At the ωB97M-V/SMD//B3LYP-D4 with 12 explicit outer waters level, the aqueous half-reaction [SnF2(OH)2(H2O)2] + 2 H⁺ + 2 e⁻ ⇌ [SnF2(H2O)] + 3 H2O (remark: the method's mean absolute error on like measurements is 0.19 V) shows an E°_red (vs. SHE) of 0.14 V.

At the r2SCAN+rVV10//rev-vdW-DF2 level, CH$_2$NCH$_2$(a) → CH$_2$NCH(a) + H(a) on the Ir(111) facet (remark: the same calculation in rev-vdW-DF2 missed its lab check) shows an E$_{TS}$ − E$_{IS}$, with the adsorbed reactant as initial state of 0.49 eV.

At the rev-vdW-DF2//r2SCAN+rVV10 level, the reaction O-H* + Hf(OiPr)4 → O-Hf(OiPr)3* + iPrOH (Hf(OiPr)4 = tetraisopropoxohafnium) at a full inhibitor layer of acetic acid (bound by AcOH + OH* → C2H3O2* + H2O; 3.4 per nm²), less one molecule per cell, on amorphous SiO$_2$ with 4.1 OH/nm² (1.45 nm² cell) (remark: not checked against measurements; an unconfirmed saddle; one patch of a glass that a learned potential made; the slab has a lower form) shows an E$_{TS}$ relative to the separated reactants of -0.84 eV, a surface reaction barrier starting from the adsorbed state of 0.60 eV and a change in transition-state energy on inhibition, inhibited minus uninhibited, most favourable site on each surface of 0.33 eV.

According to rev-vdW-DF2 with HSE06 band edges, lanthanum-site zinc (ZnLa) in hexagonal La$_2$O$_3$ (space group P$\bar{3}$m1, #164) (with the pure elements as reservoirs) (remark: not checked against measurements) has an E$_{form}$ (E$_F$ at midgap) of 5.62 eV and a most stable charge state with the Fermi level at midgap of -1 e.

At the DFT-PBEsol level, diamond (C) shows a carbon–carbon separation for each of the 4 closest carbon neighbours of 1.54 Å and a k$_{stretch}$(C–C) for the 4 closest C atoms of 14.2 eV/Å².

At the r2SCAN+rVV10//rev-vdW-DF2 level, the step from cyclo[C(CHCH)CHCHCHCH]* and O* (initial state) to cyclo[C(CCH)CHCHCHCH]* and OH* (final state) on the Mo(110) facet (remark: not checked against measurements) shows a reaction energy E$_{rxn}$, non-interacting separate adsorbates of 0.71 eV.

At the ωB97X-D3(BJ) level, gaseous GeMeF2⁻ (singlet, anion of: difluoro(methyl)germanium) shows a zero-point energy correction of 1.061 eV, a lowest harmonic vibrational frequency of 129 cm⁻¹ and a largest harmonic wavenumber of 3119 cm⁻¹.

According to DFT (r2SCAN), hafnium-site yttrium (YHf) in t-HfO$_2$ (remark: this charge state isn't settled) has a QTAIM charge of the Y atom with the defect in the +1 charge state of 2.26 e.

At the r2SCAN ΔSCF level, the nearest metal to an H on metal at an O vacancy holding two H (charge +2) in a-InGaZnO$_4$ at a low density of 5.53 g/cm³ (remark: not checked against measurements; a learned potential made the glass; without the cell's charged background, about 0.2 eV higher per unit of positive charge; some sites include a lasting rearrangement of the glass) shows a Ga 2p ⟨ΔE$_b$⟩ over 4 Ga sites (zero at the mean Ga binding energy of the film without defects) of 0.25 eV, a Ga 2p XPS binding-energy shift from the element's average in the defect-free film (lowest of 4 sites occupied by Ga) of -0.03 eV and a Ga 2p core-level shift (CLS) from the mean Ga 2p BE of the defect-free film, maximum across the 4 sites that are Ga of 0.57 eV.

At the r2SCAN with HSE06 band edges + a polaron self-interaction correction level, aluminum-site sodium (NaAl) in CuAu-ordered AlGaAs$_2$ (an ordered alloy) (remark: may be too deep) shows a double acceptor level (−1/−2) above E$_v$ of 0.85 eV and a double acceptor level (−1/−2) below E$_c$ of 1.00 eV.

At the optB88-vdW//rev-vdW-DF2 level, the bond scission of adsorbed SiCl$_3$OCH$_3$ that gives CH$_3$O* and SiCl$_3$* on the Si-terminated (10$\bar{1}$2) surface of TaSi$_2$ (remark: the same calculation in rev-vdW-DF2 missed its lab check; DFT didn't follow the whole path) shows an E$_{TS}$ − E$_{IS}$, with the adsorbed reactant as initial state of 0.47 eV and an apparent activation barrier, referenced to the gas-phase reactant of -0.17 eV.

According to RPBE, S at the coincidence interface of Mo(110) with β-Si3N4(0001) (one solute atom per 1.05 nm², matched at 15:2 surface cells, rotated by 19.5°, Si3N4 strained by 3.6% and 1.5%) (remark: the same calculation in r2SCAN missed its lab check; an idealized interface, with no sites tried inside the Si3N4; the fracture surfaces are metastable; includes a transfer of charge that parted faces wouldn't have) has a solute-induced change in the work of separation per solute atom in the Rice-Wang model, solute on the Si$_3$N$_4$ side after fracture (negative = embrittling) of -0.41 eV.

According to r2SCAN+rVV10, the reaction N-AlMe2* + NH3 + NH3 → N-AlMe(NH2)* + CH4 + NH3 (co-reactant's ligand exchange; following N-H* + AlMe3 → N-AlMe2* + CH4; the grafted Al is bonded to one N and two NH2 of the surface) on β-Si$_3$N$_4$(0001) with mixed NH$_2$ (6.0 per nm²) and NH (6.0 per nm²) termination (1.50 nm² cell) (remark: this method missed its lab check on barriers; other bonds change too) has a reverse barrier from the adsorbed products of 1.80 eV.

According to DD-r2SCAN, Re on Si's site in diamond cubic Si (space group Fd-3m) (net spin 2 μB at charge +1 and 1 μB at charge 0) (remark: such values missed their lab check) has a ΔE$_{rel}$ at q = +1, initial geometry q = 0 of 0.05 eV, a HR factor, q = +1, starting at the q = 0 geometry of 1.5, an effective phonon energy ħΩ in charge state +1, along the +1/0 configuration coordinate of 35 meV, a ΔE$_{rel}$ at q = 0, initial geometry q = +1 of 0.06 eV, a HR factor, q = 0, starting at the q = +1 geometry of 1.5 and an effective phonon energy ħΩ in charge state 0, along the +1/0 configuration coordinate of 37 meV.

At the DFT (LDA) level, GaN:Mg,Si (16.7 and 16.7 cat%, respectively), layered hexagonal structure with the layers fixed flat (stress-free, one quasi-random Ga32Mg8Si8N48 cell) (remark: not checked against measurements) shows an energy referenced to the wurtzite polymorph of 404.8 meV per formula unit.

According to r2SCAN on PBEsol geometries, randomly placed Al atoms on Ti sites in TiN (space group Fm-3m) (2.9 per 100 lattice sites, or 6% of the Ti sites) has an approx. Ti share of PDOS(E$_F$) of 89 %, an approx. N share of PDOS(E$_F$) of 11 % and an approx. Al share of PDOS(E$_F$) of 0.0 %.